crystal, symmetry, theory, result
Fe4IrMnSi2, P-4m2, TM, DOS near E_F (about ±0.2 eV) 0.836 states/eV per atom; spin polarization near the Fermi level 13.53 %; largest single-site spin moment (m_max) 2.525 μB
AuInPd, Imma, DFT-r2SCAN, mass per unit volume 11.11 g/cc; mean nearest-neighbour (NN) spacing 2.762 Å; a-axis lattice constant 5.734 Å; lattice parameter b 7.339 Å; length of lattice vector c 5.941 Å; avg. NN distance at the Pd site (10 neighbors) 2.783 Å